DFT results

| formula | space group | lab value | theory | computed band gap [eV] |
|---|---|---|---|---|
| Cu2AlGaSe4 | I-4 | CuAl0.5Ga0.5Se2 (alloy): band gap = 2.21 eV (single crystal, 10 K, from A exciton series, wavelength-modulated reflectivity) | rSCAN | 0.98 |